DFT results

junction between β-Al1.25Ga0.75O3 and β-Al0.5Ga1.5O3, strained to β-AlGaO3 (010) / a dielectric-dependent hybrid with spin–orbit coupling (remark: this method failed a lab check: barrier for holes) / VBM of β-Al1.25Ga0.75O3 relative to β-Al0.5Ga1.5O3: -0.141 eV
A15 W(100) grown on fcc Co(100) / r²SCAN+rVV10 / work of separation (WoS): 5.65 J m⁻² / minimum atom–atom distance between film and substrate: 2.42 angstrom / contact potential difference (CPD): 0.764 eV
trigonal TiSe2(0001) grown on cubic NaCl(100) / r²SCAN+rVV10 / minimum atom–atom distance between film and substrate: 3.38 angstrom / interface dipole (ID): 0.119 eV
cubic InAs(110)/tetragonal CdGeAs2(101) heterointerface / r²SCAN+rVV10 with HSE06 band edges / VBM of InAs relative to CdGeAs2: -0.322 eV / CBM of InAs relative to CdGeAs2: -0.485 eV